Simulation summary

tetragonal ScIr2O6 in #136 was studied in r2SCAN, where its formation energy equals -1.69 eV per atom.
cubic KBaAlH6 in #216 was studied in r2SCAN, where its formation energy equals -0.46 eV per atom.
Within r2SCAN, triclinic In2Ga4O9 in #2 is found to have a formation energy of -2.00 eV per atom.
Within r2SCAN, hexagonal NdRh3B2 in #191 is found to have a formation energy of -0.72 eV per atom.